DFT results

At the RPBE//rev-vdW-DF2 level, CH3CH2CH2C* ⟶ CH3CH2CHC* + H* at the Al-terminated (110) facet of γ-phase TiAl (remark: not checked against measurements) shows a ΔE_rxn (species adsorbed separately) of 0.09 eV.